DFT results

## WPt2 (Immm), at 4 GPa
v2-sregTM results
calculated Eg: 0.0 eV

## MgAl₂GeO₆ (R3, rhombohedral)
EV93 results
average high-frequency dielectric constant: 3.324
orientationally averaged refractive index in the long-wavelength limit: 1.823
birefringence Δn (ne − no): -0.021

## Sr₂CuZn (R3m, rhombohedral)
PBEsol results
direction-averaged resistivity scaling figure of merit (ρ0λ): 17.02 10⁻¹⁶ Ω m²
product of resistivity and electron mean free path in the ab plane: 16.09 10⁻¹⁶ Ω m²
ρ0λ along c: 19.25 10⁻¹⁶ Ω m²
νH: 0.316
longitudinal wave speed cL in a polycrystal: 2.964 km s⁻¹
speed of sound (shear waves, polycrystal): 1.537 km s⁻¹

## ZrPd2O6 (P-31m), +0.5% uniaxial strain along [1-100]
HLE17 results
calculated direct gap Eg,dir: 1.230 eV

## Zr₂VAl₃ (R3̄m, rhombohedral)
PBEsol+DMFT results
largest long-lived d-shell local moment in the paramagnetic state: 0.937 Bohr magnetons
largest instantaneous d-electron local moment: 2.144 Bohr magnetons
quasiparticle mass enhancement factor m*/mb: 1.435

## ordered Ge₀.₅Si₀.₅SSe (C2, monoclinic)
PET-OMat-S (machine-learned potential) results
ΔHf: -0.4 eV per atom

## BeAg₂TiSe₄ (I4̄, tetragonal), at a pressure of 1 GPa
SevenNet-0 (machine-learned potential) results
frequency of the lowest Γ-point optical mode (negative values denote imaginary frequencies): 16.17 1/cm

## Ba₅In (P4/mmm, tetragonal)
HSE12 results
density of states within about 0.2 eV of the Fermi energy: 1.037 states/eV per atom
Voigt–Reuss–Hill shear modulus: 7.52 GPa
aggregate Young's modulus Y (VRH): 18.20 GPa
elastic stiffness constant C11: 25.44 GPa
elastic stiffness constant C12: 1.01 GPa
elastic stiffness constant C13: 6.89 GPa

## HfNi₄Au (F4̄3m, cubic)
PBEsol results
bulk elastic modulus: 216 GPa

## ordered In₀.₈Al₀.₂Sb (R3m, rhombohedral)
PBEsol results
bulk elastic modulus: 44 GPa

## TiMoPtNi (Pmmm, orthorhombic)
WC results
density of states within about 0.2 eV of the Fermi energy: 0.810 states/eV per atom
mean Fermi velocity ⟨vF⟩: 3.808 10⁵ m/s

## GaGeO3 (P-31m)
PBEsol results
remark: doubtful
directional harmonic mean hole mass ⟨1/mh*⟩⁻¹: 0.472 m₀